## orthorhombic In₂Pt₂RhSnY₃ in Amm2, orthorhombic
DFT (r2SCAN) results
elastic constant C11: 133 GPa
elastic constant C12: 91.0 GPa
elastic constant C13: 91.5 GPa
elastic constant C22: 173 GPa
elastic constant C23: 83.9 GPa
elastic constant C33: 165 GPa

## Ca2ZrRuO6 in P21/c
DFT (r2SCAN) results
elastic constant C44: 80.4 GPa
elastic constant C55: 66.3 GPa
elastic constant C66: 102 GPa
elastic constant C15: 3.7 GPa
elastic constant C25: -9.1 GPa
elastic constant C35: 9.3 GPa

## monoclinic O₃RbTa
DFT (r2SCAN) results
elastic constant C11: 147 GPa
elastic constant C12: 63.8 GPa
elastic constant C13: 53.4 GPa
elastic constant C22: 170 GPa
elastic constant C23: 43.6 GPa
elastic constant C33: 95.1 GPa

## tetragonal NiPt₂Sn in P4/mmm, tetragonal
DFT (r2SCAN) results
elastic constant C11: 297 GPa
elastic constant C12: 160 GPa
elastic constant C13: 159 GPa
elastic constant C33: 305 GPa
elastic constant C44: 75.4 GPa
elastic constant C66: 111 GPa

## monoclinic F₆NiZn₂ in C2/m, monoclinic
r²SCAN+U results
elastic constant C44: 18.1 GPa
elastic constant C55: 39.8 GPa
elastic constant C66: 10.5 GPa
elastic constant C15: 8.9 GPa
elastic constant C25: 2.2 GPa
elastic constant C35: -2.7 GPa

## orthorhombic IrO₄Ti in Cmmm, orthorhombic
DFT (r2SCAN) results
elastic constant C11: 573 GPa
elastic constant C12: 40.6 GPa
elastic constant C13: 159 GPa
elastic constant C22: 476 GPa
elastic constant C23: 209 GPa
elastic constant C33: 537 GPa

## orthorhombic La₂S₅Th in Pnma, orthorhombic
DFT (r2SCAN) results
elastic constant C44: 43.6 GPa
elastic constant C55: 35.9 GPa
elastic constant C66: 40.9 GPa

## triclinic P₂Sc₅ in P-1, triclinic
DFT (r2SCAN) results
elastic constant C24: 1.5 GPa
elastic constant C25: -2.5 GPa
elastic constant C26: -1.3 GPa
elastic constant C34: -10.2 GPa
elastic constant C35: 13.9 GPa
elastic constant C36: -0.2 GPa

## monoclinic FeScSi₂Zr in C2/m, monoclinic
DFT (r2SCAN) results
elastic constant C44: 95.3 GPa
elastic constant C55: 81.6 GPa
elastic constant C66: 102 GPa
elastic constant C15: -11.1 GPa
elastic constant C25: 2.5 GPa
elastic constant C35: 8.8 GPa

## monoclinic Fe₅Pd₇ in C2/m, monoclinic
DFT (r2SCAN) results
elastic constant C44: 66.8 GPa
elastic constant C55: 32.2 GPa
elastic constant C66: 77.5 GPa
elastic constant C15: -21.2 GPa
elastic constant C25: 16.8 GPa
elastic constant C35: -0.1 GPa

## 8H-SZn
DFT (r2SCAN) results
elastic constant C11: 130 GPa
elastic constant C12: 59.7 GPa
elastic constant C13: 45.1 GPa
elastic constant C33: 147 GPa
elastic constant C44: 30.7 GPa

## Mg2MnPd9 in P4/mmm
DFT (r2SCAN) results
elastic constant C11: 178 GPa
elastic constant C12: 133 GPa
elastic constant C13: 133 GPa
elastic constant C33: 178 GPa
elastic constant C44: 71.3 GPa
elastic constant C66: 71.3 GPa